Computed values

Within RPBE, ScNi2As2 (0 0 1) (P4/nmm) is found to have a hydrogen adsorption energy calculated with the RPBE functional of -0.38 eV, a chlorine adsorption energy calculated with the RPBE functional of -0.88 eV and a difference in energy of adsorption (H minus Cl) at the GGA-RPBE level of 0.51 eV. Within r2SCAN, Sr3NiPtO6 (R-3c) is found to have a ΔH_f of -2.14 eV per atom. Within HSE06, Al4GeS4 (Pa-3) is found to have a computed minimum direct band gap of 3.63 eV and a bandgap calculated with spin–orbit coupling (SOC) of 3.51 eV. Within HSE06, a Vac_S^{0} center in CsLaCdS3 (Cmcm) (S-rich conditions) is found to have an E_f of 2.94 eV.